First-principles data

r2SCAN predicts that a (100)-oriented surface of cubic AlCuLaLi (space group F-43m) has a surface energy of 0.90 J/m2.
r²SCAN+D4 gives a (001)-oriented surface of monoclinic Y6N2H4As5 (space group C2/m) a surface energy of 0.11 J/m2.
r²SCAN+rVV10 predicts that a (101)-oriented surface of tetragonal In4Li3KTe8 (space group P-4) has a surface energy of 0.32 J/m2.
r2SCAN predicts that a (010)-oriented surface of triclinic CsBiO5S (space group P-1) has a surface energy of 0.15 J/m2.